Computed values

[r²SCAN-D4//ωB97X-D3(BJ)] initial complex formed between TiHF₃ and H₂ in the gas phase before protolytic cleavage to TiH₂F₂ and HF, singlet (remark: not checked against measurements): H − H(separated reactants) at 298 K = 1.9 kJ/mol
[ωB97M-V//ωB97X-D3(BJ)] gas-phase Ni(CH₂CHCH₂)₂ + SiCl(CH₃)₃ ligand-exchange product complex before dissociation into Ni(CH₂CHCH₂)Cl and Si(CH₂CHCH₂)(CH₃)₃, singlet (remark: not checked against measurements): H − H(separated reactants) at 298 K = -10.7 kJ/mol
[r²SCAN-D4//ωB97X-D3(BJ)] the reactant complex of the gas-phase abstraction Cu(Me-amd) + O → Cu(CH3NC(CH2)NCH3) + OH, triplet; Me-amd: N,N'-dimethylacetamidinate (remark: not checked against measurements): H − H(separated reactants) at 298 K = -324.3 kJ/mol
[PBE0-D3(BJ)//ωB97X-D3(BJ)] product complex of the gas-phase silylation Co(acac)2 + Si2H6 → Co(SiH3)(acac) + SiH3OC(CH3)(CHC(CH3)(O)), quartet; acac: acetylacetonate (remark: not checked against measurements): H − H(separated reactants) at 298 K = 54.4 kJ/mol